{"formula": "half-Heusler PtTiGe", "sg": "F-43m", "case": "under biaxial strain of +1% in the (111) plane", "xc": "RPBE", "remark": "without LO-TO splitting", "highest phonon wavenumber at q = 0 (without LO–TO splitting) [cm⁻¹]": 229}
{"formula": "CoCu", "sg": "P4/nmm", "xc": "DFT (PBEsol)", "remark": "without LO-TO splitting", "highest phonon wavenumber at q = 0 (without LO–TO splitting) [cm⁻¹]": 279}